First-principles data

Compound, Symmetry, Case, Functional, Result
BiIn3Te6, R-3m, -, r²SCAN+rVV10, crystallographic density Dx 6.33 g/cm^3; decomposition energy ΔEd (compound minus competing phases) 101 meV/atom; E_coh per atom 2.83 eV per atom; DOS at EF 0.38 per eV per atom
Y2CrNiSi4, Pmmn, (100) face, r2SCAN, work function Φ 4.18 eV
Mn4Ir3Al4, P4/mmm, (113) face, r2SCAN, surface energy per unit area 1.76 J/m^2
AlTaWO7, C2/m, -, r²SCAN+rVV10, E_form -2.88 eV per atom
Mn4SiO10, P42/m, -, r²SCAN+U, magnetic moment per atom 0.00 μ_B/atom
Sn3Se7, P-1, -, r²SCAN+rVV10, atomic volume 26.8 Å³ per atom
CoRu7, P-6m2, -, r2SCAN, atomic volume 13.2 Å³ per atom
MgFeAlTe4, P3m1, -, "r²SCAN, by a search for non-collinear orders", net magnetisation with non-collinear spins allowed 0.00 μB per formula unit